- Co₄GeNb₅ (No. 123): r2SCAN theoretical bandgap 0.00 eV
- PbSeSr₄Te₄ (No. 160): HSE06+D3 theoretical bandgap 2.30 eV
- Cr₄CH₂ (No. 55): r2SCAN theoretical bandgap 0.00 eV
- Ti7CrGa8 (I4/mmm): r2SCAN theoretical bandgap 0.00 eV